DFT (LDA) run on polar o-HfO2 with 12.5% of the cations replaced by Al and 3.12% of the O sites left vacant as compensation, Hf28Al4O62 SQS (one configuration), (111) film strained biaxially by 0%, collective polarization reversal with role reversal of polar and spacer layers (remark: not checked against measurements; a more distorted form of the stress-free polar phase is lower) finished: energy difference between the reversed and initial states at fixed dopant positions = -25.8 meV per formula unit, spontaneous polarization Ps (half the switched charge along c) = 35.7 μC/cm2
DFT (LDA) run on Gd/F co-substituted polar orthorhombic HfO2, Gd at 12.5% of the cation sublattice and F at 6.25% of the anion sublattice, zero external stress, one special quasi-random Hf28Gd4O60F4 cell, domain-wall-free switching with interchange of the spacer and polar layers (remark: not checked against measurements) finished: energy difference between the reversed and initial states at fixed dopant positions = 74.6 meV per formula unit, spontaneous polarization Ps (half the switched charge along c) = 51.3 μC/cm2
DFT (r2SCAN) run on polar orthorhombic (Pca21) Hf0.75Zr0.25O2 with Ti on 6.25% of the cation sites, stress-free, one quasi-random Hf23Zr7Ti2O64 cell, uniform polarization reversal with the polar and spacer layers swapping roles (remark: not checked against measurements) finished: energy difference between the reversed and initial states at fixed dopant positions = -1.5 meV per formula unit, spontaneous polarization Ps (half the switched charge along c) = 50.9 μC/cm2